Simulation summary

Formula  Space group  System  Theory  Result
SnSi7  P-43m  neutral Si vacancy (next to 4 Si), 32-atom cell  WC  calculated gap between filled and empty levels 0.000 eV
Ni2GeSi  P21  (100) surface, 13.7 Å film  PBEsol  work function 4.65 eV